tantalum aluminum silicide (TaAlSi) (Fdd2) was studied in optB88-vdW, where its formation energy from the elements equals -0.28 eV per atom.
intermetallic Sc₂LaCu (P4mm) was studied in PBEsol (remark: doubtful: two programs disagree under PBEsol), where its mean density of states in a window of roughly ±0.2 eV centred on EF equals 1.313 states/eV per atom and its largest local magnetic moment (spin contribution) equals 0.468 μB.
potassium lithium titanium selenide (K₂Li₂TiSe₄) (C2/m) was studied in HSE12 (remark: doubtful), where its hole effective mass (harmonic mean over directions) equals 0.495 m_e.
silver iron bromide (Ag₂FeBr₄) (Cmmm) was studied in LDA, where its total magnetic moment per atom equals 0.57 Bohr magnetons per atom.